{"compound": "monoclinic tantalum oxyphosphate (TaO(PO4))", "space_group": "Cc", "method": "DFT (r2SCAN)", "maximum TSM electromechanical coupling k² [%]": 31.0, "thin-film piezo coefficient e31f (max.) [C/m²]": 6.29, "maximum energy harvesting figure of merit [GPa]": 30.1}
{"compound": "monoclinic InAl2As3", "space_group": "Cc", "method": "r2SCAN+rVV10 and r2SCAN", "maximum TSM electromechanical coupling k² [%]": 0.0, "thin-film piezo coefficient e31f (max.) [C/m²]": 0.04, "maximum energy harvesting figure of merit [GPa]": 0}